Computed values

compound  method  remark  optical relative permittivity ε_opt  εs
amorphous Ge23Sb20S38Te19  r²SCAN+rVV10  a learned potential made the glass  10.9  23.4
a-Al0.5Ba0.24Hf0.18La0.08O1.033N0.291  r²SCAN+rVV10  a learned potential made the glass  3.67  14.0
a-Ge26Sb13As5Se56  r²SCAN+rVV10  a learned potential made the glass  9.44  16.8
glassy Hf–Y–O–N (25.7 at.% Hf, 12.6 at.% Y, 44.4 at.% O and 17.3 at.% N)  r²SCAN+rVV10  a learned potential made the glass  5.04  22.4
amorphous 57SiO2-26.6Al2O3-16.5HfO2 (mol%)  r²SCAN+rVV10  a learned potential made the glass  2.68  7.33
a-Y40O60  r²SCAN+rVV10  a learned potential made the glass  3.89  17.5
a-As42Ge18Te40  r²SCAN+rVV10  a learned potential made the glass  15.2  22.7
amorphous Si89Al11 oxynitride with 85% N  r²SCAN+rVV10  a learned potential made the glass  3.91  9.00
amorphous 27.4Ga2O3-43MgO-20.7In2O3-8.9SnO2 (mol%)  r²SCAN+rVV10  a learned potential made the glass  3.75  13.8
a-B45N40H15 (2.411 g/cm3)  r²SCAN+rVV10  a learned potential made the glass  4.70  7.77
a-Ge45As17Se38  r²SCAN+rVV10  a learned potential made the glass  12.8  19.6
a-La0.61Al0.39O1.39N0.073  r²SCAN+rVV10  a learned potential made the glass  3.88  19.8
a-Ge40Te42Se18  r²SCAN+rVV10  a learned potential made the glass  14.7  28.9
a-Ge35As28Se37  r²SCAN+rVV10  a learned potential made the glass  12.3  20.4
amorphous 71SiO2-29MgO (mol%)  r²SCAN+rVV10  a learned potential made the glass  2.37  5.51
amorphous 75SiO2-8.7Al2O3-16.3TiO2 (mol%)  r²SCAN+rVV10  a learned potential made the glass  2.44  5.27
a-Hf0.95Al0.05O0.79N0.79  r²SCAN+rVV10  a learned potential made the glass  5.90  25.1
amorphous 61.3In2O3-27.4SnO2-11.3HfO2 (mol%)  r²SCAN+rVV10  a learned potential made the glass  4.39  16.8
amorphous Si75Ba25 oxynitride with 51% N  r²SCAN+rVV10  a learned potential made the glass  3.26  9.45
amorphous In35Sn35Ge30 oxide  r²SCAN+rVV10  a learned potential made the glass  3.99  13.8
amorphous 64.4HfO2-13Nb2O5-22.6TiO2 (mol%)  r²SCAN+rVV10  a learned potential made the glass  4.69  21.4
amorphous 94.7HfO2-2.6Al2O3-2.6La2O3 (mol%)  r²SCAN+rVV10  a learned potential made the glass  4.28  19.0
amorphous 47.6HfO2-22Al2O3-30.5TiO2 (mol%)  r²SCAN+rVV10  a learned potential made the glass  4.22  18.2
a-Hf12.5Al25O62.5  r²SCAN+rVV10  a learned potential made the glass  3.38  12.4